[HSE06//r2SCAN+rVV10] initially clean TiO₂-ended tetragonal SrTiO₃(001) slab in which 5.0 O nm⁻² have each been replaced by 2 Cl, reaction O(surface) + Cl2(g) → 2 Cl(surface) + 1/2 O2(g), 1.21 nm² cell (remark: not checked against measurements; a rebuilt layer, which a real surface needn't reach): mean energy change of the reaction on going from zero to this coverage = -0.76 eV
[r2SCAN on HSE06 geometries] zinc-blende GaAs in F-43m, Mg on Ga's site next to interstitial H, charge -1, spin 1/2, about Cs symmetry (remark: this charge is never the stable one; not fully relaxed): total spin-up minus spin-down population of the As atoms = 0.36 electrons, total spin-up minus spin-down population of the Ga atoms = 0.38 electrons, total spin-up minus spin-down population of the H atoms = 0.23 electrons, total spin-up minus spin-down population of the Mg atoms = 0.03 electrons
[ωB97M-V/SMD//B3LYP-D4] aqueous reaction H14N6Si4 (SMILES N[Si]1(N)N[SiH2]N[SiH2]N[SiH2]N1) + H2O → Si(OH)(NH2)2(NHSiH2NHSiH2NHSiH2NH2), undissociated molecules at 1 mol/L in pure water, no explicit solvent (remark: checked against only a few measurements): Gibbs free energy of reaction at 25 °C = -17.8 kJ mol⁻¹, Eel(products) − Eel(reactants) = -52.7 kJ mol⁻¹
[DFT (r2SCAN)] AlRh in Pm3̄m, vacancy-assisted Pt migration, on Rh's site, paired with a vacancy of Rh: Q_Bader(Pt), lowest-energy state = -2.83 e, magnetic moment of the platinum atom in the minimum-energy configuration = 0 μ_B, relaxation volume in the lowest-energy state = -2.0 Å3, shortest Pt-Al distance in the lowest-energy state = 2.59 angstrom, shortest Pt-Rh distance in the lowest-energy state = 2.97 angstrom
[RPBE] Au diffusing along the Σ11 (113)[11̄0] STGB of fcc Ir (remark: the same calculation in r2SCAN missed its lab check): relative energy of substitutional Au, referenced to the most stable Au state there = 0.00 eV, energy of the Au–vacancy pair on the Ir lattice sites above the Au ground-state configuration there = 0.95 eV
[r2SCAN + T-matrix and Boltzmann transport] GaInO₄Zn in R3m, Si-for-Ga substitution, ordered model, charge +1, no free-carrier scattering, 1e20 defects/cm³ (remark: this method missed its lab check on dopants that give free carriers; the real, disordered material conducts heat much less well): average mass-only phonon-defect scattering rate at 1 THz = 0.033 ns⁻¹, average mass-only phonon-defect scattering rate at 1.5 THz = 0.18 ns⁻¹
[r2SCAN+rVV10] amorphous GeSe, reaction Ge-Ge + HCl → Ge-Cl + H-Ge of one molecule with one Ge-Ge bond, at one 2.6 Å bond picked for a low transition state, with the attacked Ge bonded to 3 Se and 1 Ge, and the leaving Ge to 2 Se and 1 Ge at angles of 92° and 93° to the bond, in the product (remark: a learned potential made the glass; the attacked bond doesn't fully break): Bader charge on the attacked Ge atom = 0.96 e, Bader charge on the leaving Ge atom = 0.83 e, Bader charge q of the Cl from the incoming molecule = -0.60 e, q_Bader(transferred H) = -0.24 e
[r2SCAN+rVV10 with HSE06 band edges] 2H-MoTe2 in P63/mmc, I on Te's site (remark: this method missed its lab check): upper limit of the stable charge-state range = 1 e, lowest stable charge state = 0.00 e
[DD-RSH-CAM] trigonal FOY, Bi-for-Y substitution (remark: a charge may not be stable): FWHM at 300 K of the luminescence from electron capture by a centre of charge +1 = 0.74 eV
[r2SCAN+rVV10] bare W(110), surface W atom (bonded to 10 W, and to C and Zn of the adsorbate; 0.2 Å above the adsorbate-free surface's top heavy atom) beside intact adsorbed ZnEt2, coverage 0.88 per nm² (remark: at best metastable, as a reacted form is lower): shortest W–W bond length = 2.75 angstrom, longest W–W bond = 3.24 angstrom, bond length between surface W and adsorbate C = 2.34 angstrom, bond length between surface W and adsorbate Zn = 2.61 angstrom
[DD-PBE0 on HSE06 geometries] HfSiO4 in I41/amd, La on Hf's site next to a vacancy of O, charge -2, spin 1/2, about Cs symmetry, nucleus: O with 1 Si at 1.60 Å, 1 Hf at 2.06 Å and 1 La at 2.62 Å, 4.63 Å from the atom with the most spin: ¹⁷O hyperfine coupling (Axx + Ayy + Azz)/3 = -7.41 MHz, A_dip(¹⁷O) (A∥ = A_iso + 2A_dip) = -0.80 MHz, e²qQ/h for ¹⁷O = -3.59 MHz, site spin magnetisation (Voronoi-cell integration) = 0.007 electrons
[DD-PBE0 on HSE06 geometries] ferroelectric orthorhombic HfO₂, pair made of a Sr-for-Hf substitution and a N-for-O substitution, charge 0, spin 1/2, on the O site with 3 Hf at a mean 2.10 Å, about C1 symmetry, nucleus: Hf with 6 O at 1.99 to 2.25 Å and 1 N at 2.16 Å, 2.16 Å from the atom with the most spin (remark: the electron may be partly the host's own; the isotropic part lacks core polarization): isotropic hyperfine coupling constant of ¹⁷⁷Hf = -14.3 MHz, axial part (A∥ − A_iso)/2 of the ¹⁷⁷Hf hyperfine tensor = -0.45 MHz
[r2SCAN+rVV10//rev-vdW-DF2] CH₃CHOH on PF₃/Mo(110) at a precoverage of 3.6 PF₃/nm², 1.12 nm² cell (remark: the same calculation in rev-vdW-DF2 missed its lab check on clean surfaces): ΔEf (vs. CH₄(g), H₂O(g), H₂(g)) = 0.76 eV, change in adsorption energy relative to the clean surface (positive = weaker binding) = -0.27 eV
[hybrid DFT (HSE06)] diamond cubic Si, pair made of a substitutional Sn dopant and a substitutional Au dopant, in its lowest form at each charge (remark: the spin is unsure): P_min (q = -1, EF at VBM), lowest principal value of the elastic dipole tensor Pij (P > 0 for expansion) = -3.1 eV, intermediate principal value of the elastic dipole tensor (positive = expansive) for charge state -1, Fermi level at the VBM = 13.3 eV, largest eigenvalue of the defect force-dipole tensor at charge -1, with the Fermi level at the valence band edge (positive when the defect expands the lattice) = 14.4 eV
[r2SCAN with HSE06 band edges + a hydrogenic model with r2SCAN's band mass] Zn2SnO4 in P4122, Zr on Zn's site, on the 4a site with 6 O neighbours at a mean 2.13 Å (remark: less sure for a partly filled d or f shell; the host's gap may be too narrow): (+1/+2) double donor level above the valence band = 3.16 eV, (+1/+2) double donor level below the conduction band = 0.11 eV, (0/+1) donor level above the valence band = 3.24 eV, (0/+1) donor level below the conduction band = 0.03 eV
[PW6B95-D3(BJ)//ωB97X-D3(BJ)] gas-phase reaction Ta(CH₃)₃Cl₂ + HI → Ta(CH₃)₃ClI + HCl (remark: the same calculation in ωB97M-V missed its lab check on transition metals' reaction enthalpies): 298 K reaction enthalpy = 21.5 kJ mol⁻¹
[r2SCAN+rVV10] AlN(0001) with 0.75 ML OH and 0.25 ML H₂O on the top-layer Al atoms, band of the bend of OH bonded to Al (mixed with the torsion of OH2 bonded to Al; Al-O stretch of OH bonded to Al; the lower in wavenumber of 2 such; 5 modes per cell), 1.0 nm² cell (remark: the slab has an unscreened polarization field; noisy force constants): portion of the band attributable to the stated motion = 62 %
[r2SCAN ΔSCF on HSE06 geometries] simulation model 2 of a non-crystalline SiO₂ layer over non-crystalline InGaZnO₄, O atom (bonded to 2 Si at 1.61 to 1.62 Å with an angle of 142°; 2.9 Å from the defect's centre; 2.4 Å into the amorphous SiO2 from the interface) at an O vacancy with added Cl (charge +1; 0.4 Å into the amorphous SiO2 from the interface) in a stack (remark: atoms' shifts narrowly missed their lab check; one small model of the interface; includes a wider rearrangement of the stack; includes this model's interface dipole): O 1s chemical shift from the average binding energy in the bulk-like region of the amorphous InGaZnO₄ in the absence of the defect = 2.31 eV
[PBEsol on HSE06 geometries] low quartz (O₂Si), pair made of a Zr-for-Si substitution and a P-for-Si substitution, charge 0, spin 1/2, about C1 symmetry, nucleus: O with 1 P at 1.58 Å and 1 Zr at 1.99 Å, 1.58 Å from the atom with the most spin (remark: this charge is never the stable one): ¹⁷O hyperfine coupling (Axx + Ayy + Azz)/3 = -12.3 MHz, A_dip(¹⁷O) (A∥ = A_iso + 2A_dip) = -3.47 MHz, e²qQ/h for ¹⁷O = -4.93 MHz, site spin magnetisation (Voronoi-cell integration) = 0.022 electrons
[RPBE at r2SCAN's lattice] wurtzite GaN in P63mc, Fe on Ga's site next to P on N's site, charge -1, Cs symmetry, local vibrational mode: the 3rd highest of 3, in a phonon gap (remark: its lab check passed, but had no case like this): vibrational frequency in the harmonic approximation = 451 cm-1
[RPBE//r2SCAN+rVV10] (110) facet of NiF₂, reaction Ni* + 2 F* + 2 HBr(g) → Ni vacancy + NiBr2(g) + 2 HF(g) at a top Ni atom (originally bonded to 5 F), 1.20 nm² cell (remark: r2SCAN+rVV10 missed its lab check on which materials etch): overall reaction energy per atom removed = 1.26 eV
[RPBE//rev-vdW-DF2] cyclo[CH(SiI)CHCHCHCH] adsorbed on Si/Ti-terminated Ti5Si3(0001) (remark: the same calculation in rev-vdW-DF2 missed its lab check; the program warned about an electronic state; some starts fell apart, so it may be short-lived): E_f (vs. HI(g), SiH₄(g), CH₄(g), H₂(g)) = 5.25 eV
[DFT (PBEsol)] zinc-blende InP in F4̄3m, interstitial Sb, in the lowest form on its migration path (remark: a rival form or path lies close; the same calculation in r2SCAN missed its lab check): defect relaxation volume in charge state +3 at EF = E_VBM = 40.8 Å3, relaxation volume at charge +3, Fermi level at the bottom of the conduction band = 79.3 Å3
[DFT (r2SCAN)] Ni2Si in Pnma, free-standing 0.64 nm diameter [100] nanowire, 15 atoms per repeat, as Ni10Si5 (remark: partly reconstructed from the ideal cut; magnetic here, unlike the bulk, perhaps spuriously): average relaxation-induced bond strain with respect to the ideal as-cut geometry = -1.3 %, greatest width of the nanowire between atomic centres = 5.5 angstrom
[PBEsol ΔSCF on r2SCAN geometries] ordered Hf₀.₅Zr₀.₅O₂ in Pc, pair made of a Sc-for-Hf substitution and a C-for-O substitution, polar orthorhombic phase, Hf and Zr in alternate (001) planes, charge -1, on the O site with 2 Hf at 2.04 to 2.13 Å and 1 Zr at 2.17 Å, atom: Sc with 6 O at 2.07 to 2.27 Å and 1 C at 2.20 Å, part of the defect (remark: such values missed their lab check, which had only other elements): Sc 2p XPS chemical shift vs. Sc on the Hf site (q = -1) = -0.96 eV
[TASK] an O vacancy near the interface of SiO2 on Si3N4 (model 2), 3.2 Å into the amorphous SiO2 from interface 1, at a site bonded to 2 Si (remark: one site in one model; one charge is only metastable; the same calculation in HSE06 missed its lab check): Fermi level above the amorphous Si₃N₄ VBM at which charge states +2 and 0 have equal formation energy = -0.46 eV, Fermi level above the amorphous Si₃N₄ VBM at which charge states +1 and 0 have equal formation energy = -1.15 eV
[ωB97X-D3(BJ)] TS of the protolysis BBrI₂(g) + HI(g) → BI₃(g) + HBr(g), singlet path: imaginary frequency ν‡ (absolute value) = 892 cm-1, Br–I distance for the extra bond between the two reactants = 3.26 angstrom, MBO of the extra Br–I bond between the two reactants = 0.13, sum of Hirshfeld atomic charges Σq over the fragment from reactant 1 = -0.16 e
[r2SCAN with semicore states] amorphous In-Zn oxide (In:Zn = 2:1), O atom (bonded to 3 In at 2.05 to 2.17 Å), defect-free, quenched sample 4 (remark: such values missed their lab check; a learned potential made the glass): ¹⁷O quadrupole coupling C_Q (eQV_zz/h) = 5.11 MHz
[r2SCAN+rVV10] hydroxylated α-Al₂O₃(0001) (15.3 bridging OH nm⁻²), reaction O-H* + Al(iPr)3 → O-Al(iPr)2* + C3H8 (first ligand exchange), 1.37 nm² cell: difference in surface-normal dipole per cell, reacted surface without any gaseous product minus the step's starting surface (positive towards the vacuum) = -0.54 e Å
[harmonic transition-state theory on rev-vdW-DF2] chlorine loss from adsorbed SiCl₃I (SiCl₃I* → SiCl₂I* + Cl*) on the Si/Ti-terminated C54-TiSi₂(131) slab with bulk axes a < b < c (remark: this method missed its lab check on barriers; an adsorbate has partly split; it probably has a faster way to split; further bonds break past the saddle): log10 of the rate constant of the forward reaction in s⁻¹ at 200 °C = 10.8, log10 of the rate constant of the forward reaction in s⁻¹ at 300 °C = 11.1, log10 of the rate constant of the forward reaction in s⁻¹ at 400 °C = 11.3
[PBEsol on r2SCAN geometries] TiTaN2 in #141, vacancy-mediated migration of Ag, ordered compound, not a random alloy, X_N–V_N pair (X = migrating atom) (remark: not checked against measurements): Eb(solute–vacancy), with Eb > 0 for attraction = 0.78 eV
[TASK on r2SCAN geometries] BAs (F-43m) at 3.12% Te occupancy of the As site (1.1×10²¹ Te atoms per cm³), periodic array of neutral dopants, at the undoped r2SCAN lattice, no spin-orbit coupling (remark: not checked against measurements): band velocity renormalization v/v_undoped at the Fermi surface (corrected for Brillouin-zone folding) = 0.99, retained spectral weight (unfolded band, Fermi surface) = 96 %, relative Te weight in the band's Fermi-surface states = 7.2 %, contribution of the replaced host atom to the band at the Fermi surface before doping = 1.8 %